When MoO2 (P21/c) is measured, the work function is 5.9 eV (photoemission spectroscopy). Within r²SCAN, a (11-1)-oriented monoclinic MoO<sub>2</sub> surface (space group P2<sub>1</sub>/c) (terminated by O over O and Mo<sub>4</sub>O<sub>4</sub>) is found to have a work function of 5.33 eV.

a (0001)-oriented Ga<sub>2</sub>MgPd<sub>2</sub>Sc surface (space group P-3m1) (terminated by Mg over PdGa) was studied in r²SCAN, where its work function equals 2.93 eV.